{"compound": "Nb2AsP", "space_group": "P1", "system": "Mo substituting for Nb (site 2 of 4), 1 in 12", "method": "PET-OMAD-S (machine-learned potential)", "substitution energy [eV]": 0.80}